Computed values

Formula, Space group, Case, Functional, Remark, Result
Sr3P2, P-3m1, "(10-10) surface, 17.6 Å film", LDA, doubtful: it includes the strain energy of another functional's geometry, surface energy γ 1.19 J m-2
NaVF4, P21/c, "(001) surface, 3.7 Å film", HSE06, -, calculated bandgap energy 3.96 eV
Ag8Cu, No. 12, "(100)-oriented surface, 8.7 Å film", PBEsol, -, surface energy γ 1.18 J m-2
HfCrRuAl, No. 216, "(110)-oriented surface, 15.4 Å film", AM05, -, work function φ 4.04 eV